Computed values

crystal; symmetry; theory; remark; E_f [eV atom⁻¹]; expt.
SiC; P63/mmc, #194; r²SCAN; doubtful: it includes the strain energy of another functional's geometry; 0.54; SiC (β, cubic, F-43m): formation enthalpy -65 kJ/mol (298 K)
CoWP; Pnma, #62; r2SCAN+rVV10; doubtful: it includes the strain energy of another functional's geometry; -0.40; -
CsCl-type NiMn; -; PBEsol; -; 0.04; -
FeS; P4/nmm, #129; r2SCAN+rVV10; -; -0.37; FeS (α, P-62c): formation enthalpy -95.35 kJ/mol, or -0.49414 eV/atom (298 K)